Simulation summary

* MoSn4S8Se2 (space group P3m1): DFT-LDA density of electronic states g(E) within roughly 0.4 eV on either side of the Fermi level 0.208 states/eV per atom
* Zr2Pt2Se5Te3 (space group P3m1), +2.4% biaxial strain in the (0001) plane: HSE06+D3(BJ) density of electronic states g(E) within roughly 0.4 eV on either side of the Fermi level 0.235 states/eV per atom
* Fe7Ru3PdNi3 (space group P4mm): DFT (PBEsol) (remark: doubtful) density of electronic states g(E) within roughly 0.4 eV on either side of the Fermi level 1.078 states/eV per atom, spin polarisation in the vicinity of the Fermi level -16.11 %, maximum local spin moment 2.746 μ_B
* Nb6Mn7 (space group R-3m): DFT (PBEsol) density of electronic states g(E) within roughly 0.4 eV on either side of the Fermi level 1.339 states/eV per atom
* Fe3Ir8 (space group C2/m): DFT (PBEsol) density of electronic states g(E) within roughly 0.4 eV on either side of the Fermi level 1.058 states/eV per atom, spin polarisation in the vicinity of the Fermi level 1.11 %, Voigt–Reuss–Hill shear modulus 185.3 GPa, isotropic Young's modulus in the Voigt–Reuss–Hill (VRH) scheme 460.7 GPa, maximum local spin moment 2.342 μ_B, Voigt-Reuss-Hill Poisson ratio ν_VRH 0.243
* CoCu6Al7 (space group P2/m), under biaxial strain of +1.5% in the (001) plane, other dimensions fixed: r2SCAN meta-GGA (remark: doubtful: the k-mesh, or the interpolation on it, may be too coarse) density of electronic states g(E) within roughly 0.4 eV on either side of the Fermi level 0.251 states/eV per atom
* tetragonal pentamolybdenum trisilicide, +1.5% strain applied along the [110] axis: DFT-LDA density of electronic states g(E) within roughly 0.4 eV on either side of the Fermi level 0.663 states/eV per atom
* Fe2Ni12AlGa (space group I4/mmm): DFT (PBEsol) density of electronic states g(E) within roughly 0.4 eV on either side of the Fermi level 0.796 states/eV per atom, spin polarisation in the vicinity of the Fermi level -34.31 %, maximum local spin moment 2.828 μ_B
* ZrTi3Co2Ni2Ge4 (space group Pm), at 6 gigapascals: SOGGA11 density of electronic states g(E) within roughly 0.4 eV on either side of the Fermi level 0.733 states/eV per atom
* NbCo (space group Pnma): HISS density of electronic states g(E) within roughly 0.4 eV on either side of the Fermi level 0.617 states/eV per atom, energy relative to the Pmma phase 20.34 meV per atom
* CoAuAg4Sn6 (space group P-3m1): DFT (PBEsol) density of electronic states g(E) within roughly 0.4 eV on either side of the Fermi level 0.458 states/eV per atom
* La3Co7Pd2 (space group R-3m): DFT-LDA density of electronic states g(E) within roughly 0.4 eV on either side of the Fermi level 1.300 states/eV per atom, spin polarisation in the vicinity of the Fermi level -54.98 %, maximum local spin moment 1.220 μ_B
* TiSn3S2Se4Te2 (space group P3m1): SOGGA density of electronic states g(E) within roughly 0.4 eV on either side of the Fermi level 0.482 states/eV per atom
* ZnVAlO4 (space group Imma), antiferromagnetic order between adjacent (110) planes: DFT (PBEsol) density of electronic states g(E) within roughly 0.4 eV on either side of the Fermi level 0.503 states/eV per atom, maximum local spin moment 1.612 μ_B, energy difference E − EFM (reference initialized as FM) 97.84 meV per V atom
* Nb15V (space group Cmmm), [001]–[100] shear strain: +4.5%: DFT (PBEsol) density of electronic states g(E) within roughly 0.4 eV on either side of the Fermi level 1.377 states/eV per atom, τ 0.960 GPa
* Mo2Co3Al (space group P63/mmc): r2SCAN meta-GGA density of electronic states g(E) within roughly 0.4 eV on either side of the Fermi level 1.230 states/eV per atom, energy relative to the Cmmm phase -51.98 meV per atom
* SrCuNiP2 (space group F222), ordered I-4m2 structure: r2SCAN meta-GGA density of electronic states g(E) within roughly 0.4 eV on either side of the Fermi level 0.320 states/eV per atom
* HfZrTi2Si8 (space group Pm), under biaxial strain of +1.6% in the (100) plane, other dimensions fixed: DFT (PBEsol) density of electronic states g(E) within roughly 0.4 eV on either side of the Fermi level 0.298 states/eV per atom, strain energy 7.326 meV per atom, mean biaxial stress (tension positive) 4.874 GPa
* Mg6Rh8ZnCd (space group Cmmm), with the lattice vectors of Mg6Pt8ZnCd: DFT (PBEsol) density of electronic states g(E) within roughly 0.4 eV on either side of the Fermi level 0.971 states/eV per atom
* Co6Mg3Al2Si (space group Immm): r²SCAN-L density of electronic states g(E) within roughly 0.4 eV on either side of the Fermi level 0.508 states/eV per atom
* CdSnAs2 (space group Ama2), +0.75% biaxial strain in the (001) plane: DFT (PBEsol) density of electronic states g(E) within roughly 0.4 eV on either side of the Fermi level 0.141 states/eV per atom, strain energy 0.533 meV per atom, mean biaxial stress (tension positive) 0.429 GPa
* dinickel silicide (space group Pnma), +1% strain applied along the [010] axis: SCAN+rVV10 density of electronic states g(E) within roughly 0.4 eV on either side of the Fermi level 0.398 states/eV per atom
* MnGa2SbO8 (space group Cmmm): PBEsol+SOC density of electronic states g(E) within roughly 0.4 eV on either side of the Fermi level 0.275 states/eV per atom, maximum local spin moment 2.221 μ_B, largest absolute orbital contribution to an atom's magnetic moment 0.015 μ_B
* Sb4MnSe8 (space group R-3m), under biaxial strain of +2.4% in the (0001) plane, other dimensions fixed: MS0 density of electronic states g(E) within roughly 0.4 eV on either side of the Fermi level 0.403 states/eV per atom, spin polarisation in the vicinity of the Fermi level 12.63 %, maximum local spin moment 4.164 μ_B
* Fe7Co2Al3 (space group Immm), Immm order with 67% unlike pairs: r2SCAN meta-GGA density of electronic states g(E) within roughly 0.4 eV on either side of the Fermi level 0.721 states/eV per atom, spin polarisation in the vicinity of the Fermi level -54.72 %, maximum local spin moment 2.562 μ_B
* Ta4W3Ru (space group C2/m): r2SCAN meta-GGA density of electronic states g(E) within roughly 0.4 eV on either side of the Fermi level 0.463 states/eV per atom, ΔE vs. Pmmm order -0.204 meV per atom
* Sc3Hf2ZrRu3Ir3 (space group Imm2), (010)-plane biaxial strain: -2.25%: r2SCAN meta-GGA density of electronic states g(E) within roughly 0.4 eV on either side of the Fermi level 0.278 states/eV per atom, strain energy 19.06 meV per atom, mean biaxial stress (tension positive) -8.480 GPa
* MoWAl10 (space group P312): optB86b-vdW+SOC density of electronic states g(E) within roughly 0.4 eV on either side of the Fermi level 0.192 states/eV per atom
* Cd3Hg4S3Se4 (space group R3m), with the lattice vectors of Cd3Pb4S3Se4: optPBE-vdW (remark: doubtful: a control may not isolate what it is meant to, or may not be quite as described) density of electronic states g(E) within roughly 0.4 eV on either side of the Fermi level 0.231 states/eV per atom
* HfZr2Mg3 (space group I4/mmm), (110)-plane biaxial strain: -1%: DFT (PBEsol) density of electronic states g(E) within roughly 0.4 eV on either side of the Fermi level 0.739 states/eV per atom, strain energy 0.433 meV per atom, mean biaxial stress (tension positive) -0.391 GPa
* Ti8CoIr (space group P21/m), [001]–[100] shear strain: +0.75%: DFT-LDA density of electronic states g(E) within roughly 0.4 eV on either side of the Fermi level 1.322 states/eV per atom
* Ta2Pt2GeSi (space group Pmc21): r2SCAN meta-GGA density of electronic states g(E) within roughly 0.4 eV on either side of the Fermi level 0.481 states/eV per atom